DFT results

CsLiPdO<sub>2</sub> [#12] was studied in mBEEF (remark: doubtful), where its hole eff. mass (directional harmonic avg.) equals 2.372 mₑ.

Within HISS, WMo<sub>2</sub>Se<sub>2</sub>Te<sub>4</sub> [#156] (-2% isotropic strain within the (0001) plane) is found to have a calculated minimum direct band gap of 1.144 eV.

Within N12, Ge<sub>2</sub>HfO<sub>4</sub> [#135] is found to have a calculated minimum direct band gap of 1.887 eV.

WSTe [#164] (+2.4% isotropic strain within the (0001) plane) was studied in r²SCAN+D3(BJ), where its lattice parameter a equals 3.425 Å, its unit-cell edge length c equals 13.19 Å, its density equals 8.518 g cm⁻³, its mean nearest-neighbour distance equals 2.539 Å, its shortest bond length from Te to its first coordination sphere equals 2.717 Å and its d<sub>max</sub> from Te to its first coordination shell equals 2.717 Å.

Within DFT (LDA), KAg<sub>2</sub>PO<sub>4</sub> [#121] is found to have a calculated band gap E<sub>g</sub> of 0.8 eV.

Within PET-OMat-S (machine-learned potential), La<sub>2</sub>NiZn [#38] (+1.5% isotropic strain within the (001) plane) is found to have a mean atomic volume of 26 Å³ per atom.

BaLi<sub>2</sub>AgZn [#107] was studied in r²SCAN+D3(BJ)+SOC, where its density of states N(E) averaged over approximately E<sub>F</sub> ± 0.2 eV equals 0.498 states/eV per atom.

Within DFT-PBEsol, TiAs (titanium monoarsenide) [#194] is found to have a ρ<sub>ab</sub> (phonon-limited, 300 K) of 30.36 μΩ-cm, an e-ph resistivity at 300 K (I ∥ c) of 36.29 μΩ-cm, a dimensionless electron–phonon coupling λ<sub>el</sub>-ph of 0.166 and an average distance an electron travels between collisions at 300 K of 8.128 nm.